## amorphous SiO2 surface bearing 4.1 OH groups per nm², reaction O-H* + Ru(cymene)(chd) → O-Ru(chd)(cymene·H)* (Ru(cymene)(chd) = (1,3-cyclohexadiene)(p-cymene)ruthenium) at a full inhibitor layer of acetic acid (bound by AcOH + OH* → C2H3O2* + H2O; 3.4 per nm²), 1.45 nm² cell
HSE06-D3(BJ)//r2SCAN+rVV10 results
remark: not checked against measurements; one patch of a glass that a learned potential made; the slab has a lower form
energy of the adsorbed products relative to the separated reactants: 1.42 eV

## InMe3 adsorbed on bare monoclinic HfO2(-111), coverage 0.76 per nm², intact
r2SCAN+rVV10 results
shortest adsorbate–surface C–Hf distance: 2.63 angstrom
shortest adsorbate–surface In–O distance: 2.16 angstrom
largest change in In-C bond length on adsorption: 0.141 angstrom

## a-InGaZnO4 at a low density of 4.75 g/cm³, Zn atom (bonded to 4 O; 3.66 Å from the defect) at interstitial H (charge -1; as a hydroxyl; nearest metals Ga at 2.5 Å, Zn at 2.7 Å, In at 2.8 Å, In at 3.1 Å and In at 3.1 Å)
LAK on r2SCAN geometries results
remark: such values missed their lab check; a learned potential made the glass; metals trap two of the electrons, and in HSE06 such forms are almost never as stable as charge +1; includes a lasting rearrangement of the glass; the sign means little, as η is near 1
zinc-67 quadrupolar coupling C_Q: 25.7 MHz

## Si, S–C defect pair (S_Si–C_i), charge +1, spin 1/2, about Cs symmetry, nucleus: Si with 4 Si at 2.34 to 2.36 Å, 3.37 Å from the atom with the most spin, mean of 2 alike
r2SCAN on HSE06 geometries results
remark: the isotropic part lacks core polarization
²⁹Si a_iso: -19.4 MHz
anisotropic part b of the silicon-29 hyperfine interaction (where A∥ = a + 2b): -5.06 MHz

## clean Rh(111), ordered monolayer of the phosphonic acid C12H27O3P (R-PO(OH)2 → RPO3H* + ½ H2, R = dodecyl), 4.6 molecules per nm², 2 per cell
optB88-vdW on rev-vdW-DF2 geometries results
remark: not checked against measurements
monolayer formation energy per molecule from the uncoated substrate and the vapor (negative values favorable): -2.88 eV

## oxidative addition Pt(CH2CHCH2)2(g) + HI(g) → PtH(CH2CHCH2)2I(g)
ωB97X-D3(BJ) results
remark: a species has a lower, rearranged form
interatomic distance of the former I–H bond in the product: 2.92 angstrom
I–H Mayer bond order in the product (broken bond): 0.04
length of the new platinum–iodine bond in the reaction product: 2.63 angstrom
Mayer bond index for the Pt-I bond formed in the product: 0.74
length of the new platinum–hydrogen bond in the reaction product: 1.56 angstrom
Mayer bond index for the Pt-H bond formed in the product: 0.81

## LiNbO3 in R3c, no. 161, LiNbO3-type structure, in shear on (0001) along [-1100], other stresses relaxed
HSE06 on r2SCAN geometries results
remark: the same calculation in r2SCAN missed its lab check
ideal shear strength (estimated at the r2SCAN peak strain): 9.49 GPa

## solid In(C17H32N3)(Me)2 (C17H32N3 has SMILES CCN(CC)C(=NC1CCCCC1)[N-]C1CCCCC1), molecular crystal, space group C2/c, 2 formula units per primitive cell, hypothetical packing copied from the Al analogue
r2SCAN+rVV10//rev-vdW-DF2 results
remark: the same calculation in rev-vdW-DF2 missed its lab check on differences between like compounds; the real compound may be bridged, and far less volatile
vibrationless sublimation energy Δ_subE at 0 K: 135.2 kJ/mol
ΔH_sub(298 K) estimated as ΔE_static − 2RT: 130.2 kJ/mol

## gaseous ZnMe(NSi2H6), name: (disilylamido)(methyl)zinc
ωB97M-V//ωB97X-D3(BJ) results
N 2p weight in the hole orbital created by vertical ionization: 70 %
H 1s weight in the hole orbital created by vertical ionization: 26 %
RMS radius of the orbital vacated by vertical ionization: 1.7 angstrom

## bixbyite In2O3, O self-interstitial, net spin 0 μB at charge +2 and 1 μB at charge +1, in a metastable form at charge +2
HISS results
remark: a lower electronic state was found; from an extrapolated curve; such values missed their lab check
ΔE_rel at q = +1, initial geometry q = +2: 4.56 eV

## second intermediate along the pathway by which HF breaks the Si–Ge bond of SiH2(OH)-GeH3 (a cluster representing SiGe) in water, 3 further explicit waters, etchant at 1 mol/L, associative path; at this point: with the bond broken and a new group on the center
ωB97M-V/SMD//B3LYP-D4 results
partial charge on the central Si from IAO population analysis: 1.45 e
charge of the departing Ge atom in the intrinsic atomic orbital basis: -0.32 e
bond order (Wiberg) of the new Si–F linkage: 0.61

## (001)-oriented freestanding β-Ga2O3 (C2/m) film 6 cation layers thick, indexed on a 12.2 × 3.0 × 5.8 Å cell, 2×1 cell, with 2 NH3 taken up on each face per 37 Å² cell
one-shot HSE06 on r2SCAN+rVV10 orbitals and geometries results
remark: not checked against measurements
surface energy (mean of both faces, relative to the crystal and free NH3 at 0 K): 0.16 J/m²
energy relative to the bulk β (C2/m) phase and free NH3 at 0 K: 30.9 meV per cation
[E(slab + n NH3) − E(bare slab) − n E(NH3)]/n: -1.497 eV

## gaseous Ta(OH)2, name: dihydroxotantalum
r2SCAN-D4//ωB97X-D3(BJ) results
remark: a ground state's spin is unsure
electronic energy difference E(quartet) − E(doublet): 0.00 eV

## B atom transfer from adsorbed BBB to the Si-terminated C54-TiSi2(111) surface, leaving B2*
rev-vdW-DF2 results
remark: this method missed its lab check; the surface itself rearranges; only an estimate, as no saddle converged
ETS − EIS, with the adsorbed reactant as initial state: 0.66 eV

## antiparallel bilayer of ZrS2 on H-MoTe2 with its upper layer shifted 5/12 of the cell's long diagonal from AbA AcB stacking, sites lettered from the bottom, anions in capitals, strained to a common lattice, AbA BaC is at 1/3
r2SCAN+rVV10 results
remark: not checked against measurements; rough, as the gap is nearly or fully closed
total energy minus that of the AbA BaC stacking sequence: 5.72 meV per unit cell
interlayer spacing d (between the facing atomic planes): 3.361 angstrom
electrostatic potential of the top vacuum region relative to the bottom one: -271.8 mV

## the gas-phase reaction CH3NCHC(CH2)OH → CH2NCHC(CH2)OH + H
a collision-limit estimate on PBE0-D3(BJ) with Lindemann falloff results
remark: not checked against measurements
log k upper limit (base 10, k in s⁻¹) at 300 °C and 100 Pa N2: -13.6

## reaction AlCpCl* → Al(Cp)* + Cl* on Al/Ni-terminated NiAl(110)
rev-vdW-DF2 results
remark: this method puts whole depositions too far uphill
reaction energy E_rxn, non-interacting separate adsorbates: 0.04 eV

## clean Mo(110), reaction MoOCl4 → MoCl4* + O* at a full inhibitor layer of butanethiol (bound by BuSH → C4H9S* + ½ H2; 5.9 per nm²), 1.54 nm² cell
rev-vdW-DF2//r2SCAN+rVV10 results
remark: not checked against measurements; the inhibitors move aside, over an unknown barrier; the top may be a constrained point on the way into the layer
ETS relative to the separated reactants: -0.24 eV
shift of the transition-state energy by the inhibitor, inhibited less uninhibited surface, each at its best site: 5.42 eV

## Cu in Fm-3m, no. 225, freestanding 1.45 nm thick membrane with (111) surface orientation, made, 7 atomic layers, 300 K, current along [1-21]
PBEsol on rescaled r2SCAN geometries results
remark: not checked against measurements
ballistic conductance per unit width at E − EF = -0.2 eV: 20.4 G₀/nm
ballistic conductance per unit width at E − EF = -0.1 eV: 20.8 G₀/nm
ballistic conductance per unit width at E − EF = +0.1 eV: 21.2 G₀/nm
ballistic conductance per unit width at E − EF = +0.2 eV: 21.1 G₀/nm

## CH2CHCCH2 on Ir(211)
rev-vdW-DF2 results
remark: this method missed its lab check
energy of formation from CH4(g) and H2(g): 2.36 eV

## gaseous PMe2(hmds), hmds: bis(trimethylsilyl)amido
PBE0-D3(BJ) results
permanent electric dipole moment: 1.12 D
orbital energy of the HOMO: -6.11 eV
theoretical HOMO–LUMO gap: 5.82 eV
zero-point vibrational correction: 802.0 kJ/mol
standard molar entropy S°_m(298 K): 604 J/(mol K)
ω of the strongest IR band (harmonic): 987 cm^-1

## amorphous oxide with a metal composition of In:Ga:Zn = 1:3:6, O atom (of a hydroxyl; neighbours Zn at 2.00 Å (which has 4 O), Zn at 2.12 Å (5 O), Zn at 2.19 Å (5 O); H at 0.990 Å; 0.99 Å from the defect) at interstitial H (charge +1; as a hydroxyl; nearest metals Zn at 2.4 Å, Zn at 2.5 Å, Zn at 2.6 Å, Zn at 2.8 Å and Zn at 2.9 Å)
LAK with a full core hole on r2SCAN geometries results
remark: such values missed their lab check; a learned potential made the glass; includes a lasting rearrangement of the glass
ΔE_onset (O K-edge XAS, relative to the same atom without the defect): 1.26 eV
O K-edge absorption centroid shift relative to the same atom without the defect: 0.57 eV

## Be-Sn co-doped wurtzite AlN with 8.33% Be and 8.33% Sn on the cation sites, stress-free, one quasi-random Al40Be4Sn4N48 cell
r2SCAN+rVV10 results
mean BEC of N perpendicular to c: -2.53 e
Z*33(N), mean, with axis 3 along c: -2.70 e

## Si–Ge bond-breaking step in the wet etching of SiGe (modeled by the SiH2(GeH3)-GeH3 cluster) by aqueous HF with HCl, 3 further explicit waters, etchant at 1 mol/L, its parts already together, direct path with no adduct
ωB97M-V/SMD//B3LYP-D4 results
remark: this method missed its lab check; ωB97M-V's barriers for Ge and SiGe are far above those from measured etch rates
in vacuo electronic energy contribution to the free energy of activation at 25 °C: 88.5 kJ/mol
continuum solvation term of the activation Gibbs energy ΔG‡ at 25 °C: -29.6 kJ/mol
zero-point component ΔE_ZPE of the Gibbs activation energy at 25 °C: 5.7 kJ/mol
thermal contribution to the activation enthalpy (excluding zero-point energy) at 25 °C: 2.4 kJ/mol
entropic contribution (−TΔS‡) to the Gibbs free energy of activation at 25 °C: 49.0 kJ/mol